First-principles data

crystal & space group & system & functional & remark & result \\
\hline
La₂Pd₄P₃ & No. 119 & - & hybrid DFT (HSE06) & - & calculated band gap E_g 0.0 eV \\
Rb2TaSBr5 & I4mm & - & DD-r²SCANH & - & calculated band gap E_g 3.8 eV \\
CoAg₂Cu (112̄0) surface & No. 160 & film thickness 4.1 Å & PET-OMat-S (machine-learned potential) & - & surface energy σ 1.1 J m-2 \\
Al₂PAs & No. 12 & neutral P vacancy defect (VP), 32-atom supercell & OFR2 & - & density of states within about 0.4 eV of the Fermi energy 0.146 states/eV per atom \\
Sc₂FeS₄ & No. 141 & neutral Sc vacancy defect (VSc), 28-atom cell, chemical potentials of the pure elements & DFT (r2SCAN) & doubtful: it includes the strain energy of another functional's geometry & E_form 5.7 eV \\
LaScNiS₃ & No. 11 & - & PET-OMat-S (machine-learned potential) & - & lowest zone-center optical phonon frequency (negative if imaginary) 71.75 1/cm \\
Cs₂CaCl₂I₂ & No. 139 & Se substituting for I (SeI), 1/10 substitution & DFT (r2SCAN) & - & total spin magnetic moment of the cell 1 Bohr magnetons; max. atomic spin moment m_s 0.720 Bohr magnetons \\
Ti4AlC2S & P-6m2 & (11-20) surface, 7.8 Å film & DFT (r2SCAN) & - & workfunction 3.4 eV \\
Sn₃Si₅C₂Ge₆ & No. 1 & neutral Si vacancy defect (VSi) (site 1 of 5), 32-atom cell, chemical potentials of the pure elements & PET-OMat-S (machine-learned potential) & - & E_form 0.5 eV \\
GaTeSiAs & No. 156 & nanosheet, 1L & vdW-DF-C09 & doubtful: it includes the strain energy of another functional's geometry & ΔH_f 0.0 eV/atom \\
PtPdAgGa & No. 99 & - & DFT (PBEsol) & - & C33 211.8 GPa; C44 73.30 GPa; Poisson's ratio (Hill) 0.356 \\
CeGaO₃ (cerium gallate) & No. 62 & (001) facet, film thickness 8.1 Å & optPBE-vdW & - & net magnetization 0.1 μB per atom \\
Mg₄Au₃Ga (110) surface & No. 123 & film thickness 4.6 Å & hybrid DFT (HSE06) & - & calculated band gap E_g 0.0 eV \\
K2MgH4 & I4/mmm & (001) surface, 13.4 Å film & TASK & - & E_vac − E_VBM 3.7 eV \\
MgPdGa & No. 187 & neutral Ga-on-Pd antisite (GaPd), 36-atom cell, chemical potentials of the pure elements & r²SCAN+SOC & doubtful & E_form 1.3 eV \\
Ge₃As₂P & No. 12 & - & r²SCAN+D3(BJ) & - & hole effective mass m_h* harmonically averaged over directions 0.321 m0 \\